Simulation summary

| Formula | Symmetry | Functional | ρ(300 K) for 8 nm × 8 nm wire from r2SCAN [μΩ·cm] |
|---|---|---|---|
| tetragonal HfLuN2 | P4/mmm | DFT (r2SCAN) | 22.2 |